Computed values

## B2 IrAl
r2SCAN results
average volume per atom: 13 Å³ per atom

## hcp aluminium
PBEsol results
density of states within about 0.4 eV of the Fermi energy: 0.410 states/eV per atom